DFT results

transition-state theory on ωB97M-V//r2SCAN+rVV10 predicts that the reaction Ru(tmm)(CO)3 → Ru(tmm)(CO)2* + CO (Ru(tmm)(CO)3 = tricarbonyl(trimethylenemethane)ruthenium) at a full inhibitor layer of (dimethylamino)trimethylsilane (bound by SiMe3(NMe2) + H* → SiC3H9* + C2H7N; 0.7 per nm²) on methylated amorphous SiO2 (a model of SiOCH), with 2.8 Si-CH3 and 1.4 OH per nm² (1.45 nm² cell, gas at 10 Pa) (remark: not checked against measurements; one patch of a glass that a learned potential made; the slab may have a lower form; with estimated vibrations) has an Arrhenius E$_a$ of the reaction from the adsorbed state at 250 °C of 1.61 eV, a log10 of the rate constant from the adsorbed state in s⁻¹ at 250 °C of -2.4, a log10 of the reverse rate constant in s⁻¹ at 250 °C of 9.6, an activation energy from the local Arrhenius slope for gaseous product desorption at 250 °C of 0.21 eV, a common logarithm of k$_{des}$ in s⁻¹ for the volatile product at 250 °C of 11.9 and a log10 of the reactive sticking probability at 250 °C of -15.5. transition-state theory on optB88-vdW//r2SCAN+rVV10 predicts that the reaction N-H* + WCl5 → N-WCl4* + HCl on a-Si$_3$N$_4$ slab terminated by NH$_2$ (4.3 nm⁻²) and NH (4.3 nm⁻²) (lateral cell area 1.16 nm², under 10 Pa of gas) (remark: r2SCAN+rVV10 missed its lab check on sticking probabilities; includes a surface proton's move; its edge-sharing tetrahedra may be unusually reactive; one patch of a glass that a learned potential made; other bonds change too; the slab has a lower form) has an Arrhenius E$_a$ of the reaction from the adsorbed state at 250 °C of 0.74 eV and a log10 of the rate constant from the adsorbed state in s⁻¹ at 250 °C of 5.8. transition-state theory on r2SCAN+rVV10 gives the reaction [C4H12NSi]* + Mo(cht)(CO)3 → [C4H12NSi]Mo(cht)(CO)2* + CO (Mo(cht)(CO)3 = tricarbonyl(cycloheptatriene)molybdenum) at a full inhibitor layer of bis(dimethylamino)dimethylsilane (bound by SiMe2(NMe2)2 + H* → SiC4H12N* + C2H7N; 1.8 per nm²) on amorphous Al$_2$O$_3$ film surface with an areal OH density of 7.2/nm² (lateral cell area 1.11 nm², under 10 Pa of gas) (remark: not checked against measurements; a spectator ligand has slipped on or left its metal; an unconfirmed saddle; one patch of a glass that a learned potential made; the slab has a lower form; with estimated vibrations) an Arrhenius E$_a$ of the reaction from the adsorbed state at 250 °C of 1.79 eV, a lg(A/s⁻¹) for the forward reaction of the adsorbed reactant, T = 250 °C of 11.8, a log10 of the rate constant from the adsorbed state in s⁻¹ at 250 °C of -5.4, a log10 of the reverse rate constant in s⁻¹ at 250 °C of 10.4 and a log10 of the reactive sticking probability at 250 °C of -17.9. transition-state theory on optB88-vdW//r2SCAN+rVV10 predicts that the reaction Mo(CO)6 → Mo(CO)5* + CO* at a full inhibitor layer of pyrrole (bound by pyrrole → C4H4N* + ½ H2; 4.7 per nm²), less one molecule per cell, on pristine W(110) (lateral cell area 1.48 nm², under 10 Pa of gas) (remark: not checked against measurements; from a constrained structure, not a true saddle; with estimated vibrations) has an Arrhenius E$_a$ of the reaction from the adsorbed state at 250 °C of 0.85 eV, a log10 of the rate constant from the adsorbed state in s⁻¹ at 250 °C of 4.9, a log10 of the reverse rate constant in s⁻¹ at 250 °C of 0.5 and a log10 of the gross forward rate per site in s⁻¹ at 250 °C, not corrected for the reverse reaction of -0.6. transition-state theory on r2SCAN+rVV10 predicts that the reaction HfCl4 → HfCl3* + Cl* at a full inhibitor layer of 1,3-dimethylimidazol-2-ylidene (bound by IMe → C5H7N2* + ½ H2; 3.8 per nm²) on pristine Ru(0001) (lateral cell area 1.57 nm², under 10 Pa of gas) (remark: not checked against measurements; an unconfirmed saddle; with estimated vibrations) has an Arrhenius E$_a$ of the reaction from the adsorbed state at 250 °C of 1.75 eV, a lg(A/s⁻¹) for the forward reaction of the adsorbed reactant, T = 250 °C of 12.0, a log10 of the rate constant from the adsorbed state in s⁻¹ at 250 °C of -4.8, a log10 of the reverse rate constant in s⁻¹ at 250 °C of 6.3 and a log10 of the gross forward rate per site in s⁻¹ at 250 °C, not corrected for the reverse reaction of -13.3.